HSE06 run on rhombohedral LaAlO3 (R-3c), F on O's site next to N on O's site, in its lowest form at each charge (remark: rough, as the host's stress is far from linear; the supercell may bias an open shell's anisotropy; it may have changed its form; not checked against measurements) finished: change in formation energy at -2% biaxial strain in the (001) plane (charge +1, Fermi level at the valence band top) = 161 meV
HSE06 run on m-HfO2, calcium substituting for hafnium paired with the hydrogen interstitial, lowest-energy configuration for each charge state (remark: the pair may not be bound; it may have changed its form; not checked against measurements) finished: change in formation energy at -2% biaxial strain in the (001) plane (charge -3, Fermi level at the valence band top) = 501 meV
HSE06 run on wurtzite GaN (P6_3mc), cadmium substituting for gallium paired with iron substituting for gallium, lowest-energy configuration for each charge state (remark: the spin is unsure; a charge isn't stable at this strain; not checked against measurements) finished: change in formation energy at -2% biaxial strain in the (001) plane (charge +1, Fermi level at the valence band top) = 312 meV